Simulation summary

Compound & Space group & Method & Remark & Result \\
\hline
Ag₃Au₃Sn₂ & P6̄m2, No. 187 & r²SCAN & doubtful & density of states within about 0.4 eV of the Fermi level 0.253 states/eV per atom \\
CoCu & R3̄m, No. 166 & GGA-PBEsol & - & density of states within about 0.4 eV of the Fermi level 0.991 states/eV per atom; spin polarisation near the Fermi level -62.97 %; largest spin moment on one atom 1.566 μB \\